WC gives intermetallic Pt7Cu5 (P4mm) a density of states within about 0.4 eV of the Fermi energy of 1.010 states/eV per atom. PET-OMAD-S (machine-learned potential) gives the (11-20) surface of HgCd4S4Se (R3m) (4.2 Å slab) a surface formation energy of 0.3 J m-2. r2SCAN meta-GGA predicts that InSbO3 (R-3) has a directional harmonic mean hole mass ⟨1/m_h*⟩⁻¹ of 2.101 m0. DFT (PBEsol) predicts that Al3Ga2As4Sb (Imm2) (remark: without LO-TO splitting) has a highest Γ-point phonon frequency of 371 cm^-1.